Computed values

Formula & Symmetry & Method & Mean energy of the F centre's absorption band by EOM-CCSD [eV] & Photon energy of the lowest part of the F centre's band by EOM-CCSD [eV] & Splitting of the F centre's band by EOM-CCSD [eV] \\
\hline
LiF & Pnma & EOM-CCSD & 5.15 & 4.89 & 0.44 \\